{"formula": "wurtzite ZnO", "sg": "P63mc, #186", "case": "complex formed by a tin-for-zinc substitution and an aluminum-for-zinc substitution, charge +1, Cs symmetry, local vibrational mode: the 3rd highest of 7", "xc": "RPBE at r2SCAN's lattice", "remark": "its lab check passed, but had no case like this; the structure may be metastable in r2SCAN", "harm. freq. [cm-1]": 694}